Within r²SCAN, a freestanding 0.73-nm-thick (100)-oriented thin film of cubic Al1 Pt1 (P213) (6-atomic-layer slab, both sides Al/Pt-terminated and cleaved 0.92 Å above the next Al/Pt plane, top side covered by an ordered Cl overlayer (4.2 atoms nm⁻²), at 300 K, current parallel to the more conductive in-plane <100> axis, atomic-sphere projection) is found to have a proportion of the total ballistic conductance G_bal in the chlorine adlayer of 2.9 %, a fraction of the ballistic conductance carried by layer 1 from the top (Al/Pt) of 17.0 %, a fraction of the ballistic conductance carried by layer 2 from the top (Al/Pt) of 18.8 %, a fraction of the ballistic conductance carried by layer 3 from the top (Al/Pt) of 15.4 %, a fraction of the ballistic conductance carried by layer 4 from the top (Al/Pt) of 13.5 % and a fraction of the ballistic conductance carried by layer 5 from the top (Al/Pt) of 17.5 %. A freestanding 3.07-nm-thick (100)-oriented thin film of cubic Co1 Si1 (P213) (N = 56 atomic layers, both surfaces ending in Co/Si, truncated 1.32 Å above the next Co/Si layer, T = 300 K, J ∥ lower-conductance in-plane <100> axis, atomic-sphere-projected weights) was studied in r²SCAN (remark: magnetic here, unlike the bulk, perhaps spuriously; functionals differ widely on its moments), where its proportion of the total ballistic conductance G_bal in atomic plane 1 from the top (a plane of silicon) equals 0.5 %, its proportion of the total ballistic conductance G_bal in atomic plane 2 from the top (a plane of cobalt) equals 3.2 %, its proportion of the total ballistic conductance G_bal in atomic plane 3 from the top (a plane of cobalt) equals 3.3 %, its proportion of the total ballistic conductance G_bal in atomic plane 4 from the top (a plane of silicon) equals 0.1 %, its proportion of the total ballistic conductance G_bal in atomic plane 5 from the top (a plane of silicon) equals 0.1 % and its proportion of the total ballistic conductance G_bal in atomic plane 6 from the top (a plane of cobalt) equals 2.4 %. A free-standing 0.88 nm thick (100) film of TaN (Fm-3m) (4 atomic layers, 300 K, current along [011], by projection on atomic spheres) was studied in r²SCAN, where its fraction of the ballistic conductance carried by layer 1 from the top (Ta/N) equals 23.9 % and its fraction of the ballistic conductance carried by layer 2 from the top (Ta/N) equals 26.1 %.